DFT results

Task: estimate the LDA result for the PdLi2H4(101) surface (space group I4/mmm) (14.7 Å thick film).
Answer: surface formation energy 0.33 J m⁻²

Q: What does GGA-PBE give for the (110) surface of InN (space group F-43m) (8.9 Å film)?
A: The surface formation energy is 1.28 J m⁻².

Q: What does MACE-MPA-0 (machine-learned potential) give for the (100) surface of Ni2GeSi (space group P21) (4.5 Å film)?
A: The surface formation energy is 0.79 J m⁻².

Q: What does PET-OMat-S (machine-learned potential) give for the (110) surface of CoNiAl2 (space group P4/mmm) (4.0 Å film)?
A: The surface formation energy is 1.85 J m⁻².

Q: What does GGA-PBEsol give for the (11-20) surface of NaSnP (space group P63mc) (5.9 Å film) (remark: doubtful: it includes the strain energy of another functional's geometry)?
A: The surface formation energy is 0.60 J m⁻².

Task: estimate the LDA result for the TiZrN2(11-20) surface (space group P-6m2) (9.2 Å thick film) (remark: doubtful: it includes the strain energy of another functional's geometry).
Answer: surface formation energy 2.86 J m⁻²

Q: What does SevenNet-l3i5 (machine-learned potential) give for the (110) surface of ZnO (space group F-43m) (11.5 Å film)?
A: The surface formation energy is 0.89 J m⁻².

Q: What does LDA give for the (11-20) surface of NiZnSn2 (space group P-3m1) (6.2 Å film) (remark: doubtful: it includes the strain energy of another functional's geometry)?
A: The surface formation energy is 1.13 J m⁻².

Task: estimate the GGA-PBEsol result for the (001) surface of K2PdF4 (space group I4/mmm) (12.8 Å film) (remark: doubtful).
Answer: surface formation energy 0.22 J m⁻²

Task: estimate the PET-OMAD-S (machine-learned potential) result for the (11-20) surface of Cd2HgS2Se (space group P3m1) (4.3 Å film).
Answer: surface formation energy 0.27 J m⁻²

Task: estimate the GGA-PBE result for the (111) face of vacancy-ordered double perovskite rubidium hexabromostannate(IV) (space group Fm-3m) (12.7 Å thick film).
Answer: surface formation energy 0.05 J m⁻²

Task: estimate the r²SCAN result for the B1 strontium sulphide(001) surface (9.0 Å thick film) (remark: doubtful: it includes the strain energy of another functional's geometry).
Answer: surface formation energy 0.45 J m⁻²

Task: estimate the GGA-PBEsol result for the HgY(110) surface (space group Pm-3m) (15.6 Å thick film).
Answer: surface formation energy 1.03 J m⁻²

Q: What does LDA give for the RhZr2(101) surface (space group I4/mcm) (10.5 Å thick film) (remark: doubtful: it includes the strain energy of another functional's geometry)?
A: The surface formation energy is 2.03 J m⁻².

Q: What does RPBE give for the (10-11) surface of hexagonal Na3Sb (space group P63/mmc) (8.3 Å film) (remark: doubtful: it includes the strain energy of another functional's geometry)?
A: The surface formation energy is 0.30 J m⁻².

Task: estimate the PET-OMat-S (machine-learned potential) result for the (110) surface of IrRhAl2 (space group P4/mmm) (10.5 Å film).
Answer: surface formation energy 1.76 J m⁻²